Computed values

Compound  Space group  Method  Remark  ΔH_f [eV/atom]
Co3Ga4  R-3m  HSE06  doubtful: it includes the strain energy of another functional's geometry  -0.03